DFT results

Cu2InAlO4 (P-3m1), (10-10) facet, film thickness 13.3 Å / PBEsol / calculated smallest valence-to-conduction band gap at the same k-point 0.785 eV